Calculations on a surface Hf atom (bonded to 5 O and N, and to O of the adsorbate; 1.2 Å below the adsorbate-free surface's top heavy atom) beside intact adsorbed CO2 on aminated monoclinic HfO2(001), with 3.8 bridging NH2 and 3.8 bridging OH per nm² (coverage 0.95 per nm²) with r2SCAN ΔSCF on r2SCAN+rVV10 geometries (remark: its lab check passed, but had no case like this; the surface is metastable, as it has a lower form; its calibration, in a metal, may not carry over; at best metastable, as a reacted form is lower; less sure for a transition metal in a compound) yield a core-level Hf 4f7/2 binding energy (from the vacuum level of the adsorbate-free surface, calibrated to one measured line) of 20.85 eV.